Computed values

MoC (P-6m2), vacancy-mediated Be diffusion, on Mo's site, paired with a vacancy of Mo, rich limits set by the pure elements or spontaneous vacancies, ignoring other compounds; optB86b-vdW on r²SCAN geometries (remark: the same calculation in r2SCAN missed its lab check; diffusion in real samples may be far faster); activation energy of diffusion with equilibrium vacancies, Mo-rich: 8.24 eV; activation energy of diffusion with equilibrium vacancies, C-rich: 7.79 eV
In-Zn-O in the amorphous phase (In:Zn at. ratio 2:1), O atom (bonded to 3 In; 3.30 Å from the defect) at an O vacancy holding one H (charge -1; as H on metal; the missing O was bonded to 3 In; nearest metals In at 1.8 Å, In at 2.1 Å, In at 2.7 Å, In at 3.5 Å and In at 3.6 Å); HSE06 on r²SCAN geometries (remark: such values missed their lab check; a learned potential made the glass; it may ionize in a larger cell; metals trap two of the electrons, and in HSE06 such forms are almost never as stable as charge +1); electric quadrupole coupling constant C_Q of the O-17 nucleus: 6.18 MHz
elementary step HCOOH* → HCOO* + H* on CH2CHCHCH2-covered Ru(0001) with 2.0 preadsorbed CH2CHCHCH2 per nm², 1.02 nm² cell; optB88-vdW//rev-vdW-DF2 (remark: the same calculation in rev-vdW-DF2 missed its lab check on clean surfaces' barriers); activation energy from the adsorbed reactant: 0.12 eV; E_a of the reverse step, with the products adsorbed apart as the reference: 1.10 eV; transition-state destabilisation relative to the clean surface, both energies referenced to the gas (positive = less stable): -0.30 eV
BN (F-43m), C on B's site next to Mg on B's site, charge -2, atom: Mg with 4 N at 1.81 to 1.85 Å, part of the defect; HSE06 ΔSCF on r²SCAN geometries (remark: such values missed their lab check, which had only other elements; the frozen core may make Mg's shifts 10 to 20% too large); Mg 2p BE shift referenced to the magnesium-on-boron defect with charge -1: -0.28 eV
diffusion of the interstitial Cl in bulk WC-type TaN; RPBE (remark: not checked against measurements; the defect's lowest form includes an antisite, and might come apart; some host atoms leave their sites in the lowest form); barrier to migration: 3.66 eV
exchange reaction CoCl2(g) + AlH(CH3)2(g) → CoHCl(g) + Al(CH3)2Cl(g); PBE0-D3(BJ)//ωB97X-D3(BJ) (remark: not checked against measurements); heat of reaction ΔH at 298 K: -18.8 kJ/mol
acetic acid adsorbed on bare amorphous Al2O3, coverage 0.90 per nm², intact; r²SCAN+rVV10 (remark: one small patch, and a learned potential made the glass; at best metastable, as a reacted form is lower in r2SCAN+rVV10); energy cost of deforming the surface to its adsorbed geometry: 0.52 eV; E(adsorbate in adsorbed geometry) − E(relaxed free adsorbate): 0.39 eV; adsorbate-surface interaction energy E_int at the adsorbed geometry: -2.86 eV; nonlocal vdW term of the adsorption energy: -0.26 eV
amorphous phase of In-Ga-Zn-O with 1:4:1 cation stoichiometry, O atom (bonded to 1 In, 1 Ga and 1 Zn at 1.88 to 2.04 Å), defect-free, quenched sample 7; LAK on r²SCAN geometries (remark: such values missed their lab check; a learned potential made the glass); electric quadrupole coupling constant C_Q of the O-17 nucleus: 3.95 MHz
amorphous HfO2 with 6.7 OH per nm², band of the O-H stretch of weakly hydrogen-bonded OH bonded to two Hf (the higher in wavenumber of 2 such; one mode per cell) at the reacting site before the step O-HfCl3* + H2O → O-HfCl2(OH)* + HCl (earlier: HfCl4 binds at O-H and loses Cl as HCl), 1.2 nm² cell; rev-vdW-DF2 (remark: not checked against measurements; one small patch, and a learned potential made the glass); absolute IR intensity A per cell (E-field perpendicular to the surface): 1.5 km/mol
one F atom on suspended monolayer hexagonal BN with a hexavacancy of one ring; HSE06-D3(BJ) on r²SCAN+rVV10 geometries (remark: r2SCAN+rVV10 missed the one such barrier measured; the top is no saddle, but the path's highest minimum; only between two bound sites, not for getting free; leaving the opening costs more; partly strain, at r2SCAN+rVV10's lattice constant); through-sheet diffusion barrier measured from the landing position: 0.00 eV
an adlayer of CH3O on Al-terminated Ni2Al3(10-11), 1.21 nm² cell; rev-vdW-DF2 (remark: the surface itself rearranges; may be far too high, as forms that rebuild the surface were set aside); Φ at 11.6 adsorbates per nm²: 2.33 eV; average net Bader charge on each adsorbate at 11.6 nm^-2: -0.91 e
B4 ZnO, Cu_Zn-S_O, charge +1, spin 1, about Cs symmetry, nucleus: S with 1 Cu at 2.24 Å and 3 Zn at 2.29 Å, part of the defect, 2.24 Å from the atom with the most spin; r²SCAN on HSE06 geometries (remark: another electronic state than HSE06's); e²Qq/h of ³³S: -17.6 MHz; spin density integrated over the atom's Voronoi cell: 0.320 electrons